[r2SCAN] In3AlP3Sb (space group Cm): lattice constant a = 15.54 Å, lattice constant b = 4.225 Å, lattice constant c = 7.282 Å
[HISS+SOC] Y3Au4Ga2 (space group C2/m), (110)-oriented surface, thickness t = 8.2 Å: work function = 3.52 eV
[mBEEF] TiWB2 (space group Amm2), neutral vacancy on the W sublattice (VW), 28 atoms per supercell: density of states within about 0.4 eV of the Fermi level = 0.283 states/eV per atom
[mBEEF] SrZnSi (space group P6_3/mmc), neutral C interstitial (C(i)), vs. pure elements, 24 atoms/cell (remark: doubtful: it includes the strain energy of another functional's geometry): formation energy = 2.62 eV
[PET-OMAD-S+D3(BJ) (machine-learned potential)] LiAgAl2S4 (space group I-4): elastic constant C44 = 28.07 GPa, Poisson's ratio (Hill average) = 0.351, longitudinal speed of sound in a polycrystal = 5.308 km/s, transverse speed of sound in a polycrystal = 2.543 km/s, elastic Debye temperature = 317.0 K
[PBEsol] Ni2B (space group Fm-3m), (110) surface, 8.5 Å film: surface energy = 2.43 J/m²
[r2SCAN] Ga7AlN5P3 (space group Pm), As substituting for N (site 1 of 5), 1 in 10: lattice constant a = 5.715 Å, lattice constant b = 3.462 Å, lattice constant c = 12.06 Å, mean distance from the doped site to its 4 nearest neighbours = 2.363 Å, change in volume per atom = 4.242 %
[r2SCAN] Si7CGe6 (space group R3), Si-site Ga (GaSi) (site 2 of 3), on 1 of 14 sublattice sites: substitution energy = 0.30 eV